| Crystal | Symmetry | Theory | Average volume per atom [Å3/atom] |
|---|---|---|---|
| Nb5CN4 | R-3m, #166 | PET-MAD-S 1.6 (machine-learned potential) | 11.0 |